Simulation summary

According to AM05, YHfPt6 [P4/mmm] has an electronic DOS in a window of about ±0.2 eV centered on the Fermi energy of 0.482 states/eV per atom.

At the HSE06 hybrid DFT level, Tl2MnSnTe4 [I-42m, tetragonal] shows a calculated bandgap of 1.10 eV.

At the GGA-PBEsol level, Ca4Ni4Al [C2/m, monoclinic] (biaxially strained by +1.5% in the (010) plane, cell otherwise fixed) shows an electronic DOS in a window of about ±0.2 eV centered on the Fermi energy of 0.534 states/eV per atom, an E(ε) − E(0) of 3.545 meV atom⁻¹ and a direction-averaged in-plane stress σ_ip (positive for tension) of 1.819 GPa.

At the MACE-MPA-0 (machine-learned potential) level, CaBi2HfO6 [R3] shows a stiffness matrix element C44 of 32.51 GPa, an isotropic Poisson ratio (VRH) of 0.341, an aggregate compressional wave velocity V_P of 3.952 km s⁻¹, an isotropic aggregate V_S of 1.943 km s⁻¹ and a Debye temperature (elastic) of 261.3 K.